1. 4H-SiC, (P$_{Si}$–C$_{i}$) defect complex, 4H polytype, charge 0, spin 1/2, on the hexagonal site of Si, about Cs symmetry, nucleus: C with 1 P at 1.80 Å and 3 Si at 1.88 to 1.93 Å, 2.84 Å from the atom with the most spin, mean of 2 alike: HSE isotropic HFCC for ¹³C 32.2 MHz, anisotropic ¹³C HFC A$_{aniso}$ (A∥ = A$_{iso}$ + 2A_aniso) 2.95 MHz, ∫(ρ↑ − ρ↓) dV over the atom's Voronoi cell 0.030 electrons, s-orbital spin population in the atom's PAW sphere 0.005 electrons, p-projected spin magnetization within the atom's PAW sphere 0.014 electrons